Na_ad on free-standing ML 2H-WS2 was studied in HSE06 (remark: depends on the cell's size; not checked against measurements), where its formation enthalpy of the neutral defect with respect to bcc Na equals 0.25 eV.
Within rev-vdW-DF2, SH substituting for Te in freestanding monolayer 2H-MoTe2 (remark: not checked against measurements) is found to have a formation energy when neutral (from α-S, H2 gas and solid Te) of -0.14 eV.
Within r2SCAN+rVV10, NH2 substituting for S in freestanding monolayer 2H-MoS2 (remark: a lower bound, as the guest's own compounds aren't counted; not checked against measurements) is found to have a formation energy in the neutral charge state in the Mo-rich limit, with N and H referenced to gas-phase N2 and H2, respectively of -0.12 eV and a formation energy in the neutral charge state in the S-rich limit, with N and H referenced to gas-phase N2 and H2, respectively of 1.27 eV.
niobium atom replacing tungsten in a free-standing 2H-WSe2 monolayer was studied in r2SCAN+rVV10 (remark: depends on the cell's size; a carrier spreads over the cell; not checked against measurements), where its neutral-defect formation energy versus bcc Nb and bcc W equals -0.96 eV.
Zr on Hf's site in free-standing monolayer 1T-HfS2 was studied in HSE06 (remark: a lower bound, as the guest's own compounds aren't counted; not checked against measurements), where its defect formation energy in the neutral charge state, Hf-rich limit, hcp Zr reference equals 0.03 eV and its defect formation energy in the neutral charge state, S-rich limit, hcp Zr reference equals -5.29 eV.
Within rev-vdW-DF2, Ru_ad on free-standing ML 2H-MoSe2 (remark: the same atoms are lower as another defect; not checked against measurements) is found to have a formation enthalpy of the neutral defect relative to hcp Ru of 4.35 eV.
neighbouring O_B + V_N pair in unsupported monolayer h-BN was studied in rev-vdW-DF2 (remark: the same atoms are lower as another defect; a lower bound, as the guest's own compounds aren't counted; not checked against measurements), where its formation energy in charge state 0, B-rich conditions, with O in equilibrium with O2 gas equals 6.43 eV and its formation energy in charge state 0, N-rich conditions, with O in equilibrium with O2 gas equals 6.43 eV.
Within HSE06, Cr substituting for Hf in free-standing monolayer 1T-HfSe2 (remark: depends on the cell's size; a hybrid suits the metal reservoir poorly; a lower bound, as the guest's own compounds aren't counted; not checked against measurements) is found to have a formation energy of the neutral defect, Hf-rich, relative to body-centred cubic Cr of 3.00 eV and a formation energy of the neutral defect, Se-rich, relative to body-centred cubic Cr of -1.65 eV.
Zn substituting for Sn in free-standing monolayer 1T-SnS2 was studied in HSE06 (remark: a lower bound, as the guest's own compounds aren't counted; not checked against measurements), where its defect formation energy in the neutral charge state, Sn-rich limit, hcp Zn reference equals 1.41 eV and its defect formation energy in the neutral charge state, S-rich limit, hcp Zn reference equals 0.05 eV.
Within r2SCAN+rVV10, vanadium on W's site in free-standing monolayer 2H-WTe2 (remark: not checked against measurements) is found to have a neutral-defect formation energy versus bcc V and bcc W of -0.63 eV.
Within r2SCAN+rVV10, Rh_Pd point defect in a free-standing Cairo-pentagonal PdS2 monolayer (remark: not checked against measurements) is found to have a formation energy when neutral (from fcc Rh and fcc Pd) of 0.52 eV.
Within r2SCAN+rVV10, Cu_Pd point defect in a free-standing Cairo-pentagonal PdSe2 monolayer (remark: a lower bound, as the guest's own compounds aren't counted; not checked against measurements) is found to have a formation energy of the neutral defect, Se-rich, relative to face-centred cubic Cu of 0.43 eV and a formation energy of the neutral defect, Pd-rich, relative to face-centred cubic Cu of 0.94 eV.
Sn_Se defect in a free-standing InSe monolayer was studied in rev-vdW-DF2 (remark: a lower bound, as the guest's own compounds aren't counted; not checked against measurements), where its formation energy E_f of the neutral defect in the In-rich limit, relative to alpha-Sn equals 1.52 eV and its formation energy E_f of the neutral defect in the Se-rich limit, relative to alpha-Sn equals 2.41 eV.
Within HSE06, O2 on Se's site in free-standing monolayer GaSe (remark: not checked against measurements) is found to have a formation enthalpy of the neutral defect with respect to O2(g) and Se(s) of -3.42 eV.
Ge on Sn's site in free-standing monolayer 1T-SnSe2 was studied in rev-vdW-DF2 (remark: a lower bound, as the guest's own compounds aren't counted; not checked against measurements), where its formation energy at q = 0 under tin-rich conditions with diamond-cubic germanium as the Ge source equals 0.77 eV and its formation energy at q = 0 under selenium-rich conditions with diamond-cubic germanium as the Ge source equals -0.04 eV.
Within r2SCAN+rVV10, substitutional Zr at the Cl site in a freestanding β-ZrNCl monolayer (remark: depends on the cell's size; not checked against measurements) is found to have a formation energy when neutral (from hcp Zr and Cl2 gas) of 6.69 eV.
O on an outer site of N in free-standing monolayer WSi2N4 was studied in HSE06 (remark: not checked against measurements), where its formation energy when neutral (from O2 gas and N2 gas) equals 0.77 eV.
Within r2SCAN+rVV10, an adatom of Au on free-standing monolayer 1T-PtSe2 (remark: not checked against measurements) is found to have an E_form (neutral, fcc Au reference) of 2.25 eV.
Within rev-vdW-DF2, Se substituting for S in free-standing monolayer 1T-ZrS2 (remark: a lower bound, as the guest's own compounds aren't counted; not checked against measurements) is found to have an E_f(q = 0), Zr-rich, μ_Se = μ(solid Se) of -1.94 eV and an E_f(q = 0), S-rich, μ_Se = μ(solid Se) of 0.41 eV.